First-principles data

karrooite (MgO5Ti2), (001)-oriented surface, 10.0 Å thick film
functional: rigid-ion Morse (force field)
surface energy: 1.41 J/m²

akimotoite (MgO3Si) (R-3), (0001)-oriented surface, 4.6 Å thick film
functional: rigid-ion Morse (force field)
surface energy: 1.46 J/m²

ordered In0.5Al0.5As0.5Sb0.5(11-20) surface (P3m1), 13.0 Å thick film
functional: DFT (LDA)
remark: doubtful: it includes the strain energy of another functional's geometry
surface energy: 0.63 J/m²

hcp Rh (P63/mmc), (0001) surface, 10.8 Å film
functional: DFT (PBEsol)
surface energy: 2.29 J/m²

CoNi2Si6(100) surface (Immm), 5.7 Å thick film
functional: PW91
remark: doubtful: it includes the strain energy of another functional's geometry
surface energy: 1.50 J/m²

Y2In (P63/mmc), (10-10) surface, 13.8 Å film
functional: DFT (PBE)
remark: doubtful: it includes the strain energy of another functional's geometry
surface energy: 1.12 J/m²

hexagonal MoP(11-20) surface, 14.6 Å thick film
functional: RPBE
remark: doubtful: it includes the strain energy of another functional's geometry
surface energy: 2.26 J/m²

B2 CuPd(110) surface (Pm-3m), 10.5 Å thick film
functional: DFT (PBEsol)
surface energy: 1.76 J/m²

AuMg3(0001) surface (P63/mmc), 4.3 Å thick film
functional: DFT (LDA)
remark: doubtful: it includes the strain energy of another functional's geometry
surface energy: 1.07 J/m²

Nb2W (Fmmm), (001) surface, 13.7 Å film
functional: DFT (PBE)
remark: doubtful: it includes the strain energy of another functional's geometry
surface energy: 2.10 J/m²

PdSi(001) surface (P4/nmm), 10.1 Å thick film
functional: DFT (PBEsol)
remark: doubtful: it includes the strain energy of another functional's geometry
surface energy: 1.22 J/m²

O2Zr(100) surface (P42/nmc), 3.6 Å thick film
functional: DFT (PBEsol)
surface energy: 0.94 J/m²
observed: O2Zr (tetragonal, P42/nmc): mean surface energy 0.9 J/m² (powder, nanostructure, surface enthalpy, nanocrystalline, area from XRD crystallite size, oxide melt solution calorimetry)

MoN3Nb2(100) surface (Cmcm), 8.8 Å thick film
functional: DFT (LDA)
surface energy: 2.93 J/m²

CuInO2 (R3m), (11-20) surface, 3.5 Å film
functional: PET-MAD-S 1.6 (machine-learned potential)
surface energy: 0.70 J/m²

ordered In0.8Al0.2Sb(010) surface (Cm), 6.9 Å thick film
functional: SevenNet-l3i5 (machine-learned potential)
surface energy: 0.33 J/m²

ordered Cd0.5Hg0.5S0.5Se0.5(11-20) surface (P3m1), 4.2 Å thick film
functional: DFT (PBE)
remark: doubtful: it includes the strain energy of another functional's geometry
surface energy: 0.14 J/m²

Ge2NiPd(010) surface (P21/m), 5.2 Å thick film
functional: PET-OMat-S (machine-learned potential)
surface energy: 1.09 J/m²

ε-Ag3Sn (Pmmn), (001) surface, 5.3 Å film
functional: optB88-vdW
surface energy: 0.83 J/m²

ordered Zr0.25Ti0.75N(010) surface (C2/m), 4.6 Å thick film
functional: PET-OMat-S (machine-learned potential)
surface energy: 2.65 J/m²

Hg3S2Se (Cm), (010) surface, 6.3 Å film
functional: PBE+D3
surface energy: 0.36 J/m²

RuIr (P-6m2), (11-20) surface, 5.4 Å film
functional: DFT (PBEsol)
surface energy: 3.72 J/m²

HgP4 (P21/c), (010) surface, 7.8 Å film
functional: DFT (r2SCAN)
surface energy: 0.76 J/m²

WC-type CTa(11-20) surface, 9.1 Å thick film
functional: PET-MAD-S 1.6 (machine-learned potential)
surface energy: 2.78 J/m²
observed: CTa (phase not stated): mean surface energy 1.29 J/m² (1373 K)

Ga5P4As (R3m), (11-20) surface, 7.9 Å film
functional: DFT (PBE)
surface energy: 0.68 J/m²